Simulation summary

With DFT (r2SCAN), we obtain for B2Ge2Pt7 (Cmmm, No. 65) an imaginary part of the interband dielectric function at 3 eV of 15 and an imaginary part of the interband dielectric function at 5 eV of 8.7.

With DFT (r2SCAN), we obtain for ScHfCoRh (F-43m) an imaginary part of the interband dielectric function at 3 eV of 12 and an imaginary part of the interband dielectric function at 5 eV of 14.

With DFT (r2SCAN), we obtain for Sr3Ir4Zn4 (I-43m) an imaginary part of the interband dielectric function at 0.5 eV of 28, an imaginary part of the interband dielectric function at 0.75 eV of 32, an imaginary part of the interband dielectric function at 1 eV of 50, an imaginary part of the interband dielectric function at 1.25 eV of 54, an imaginary part of the interband dielectric function at 1.5 eV of 41 and an imaginary part of the interband dielectric function at 2 eV of 19.

Calculations on AuGeLaZn2 (Imm2, No. 44) with DFT (r2SCAN) yield an imaginary part of the interband dielectric function at 0.5 eV of 19, an imaginary part of the interband dielectric function at 0.75 eV of 21, an imaginary part of the interband dielectric function at 1 eV of 22, an imaginary part of the interband dielectric function at 1.25 eV of 25, an imaginary part of the interband dielectric function at 1.5 eV of 24 and an imaginary part of the interband dielectric function at 2 eV of 17.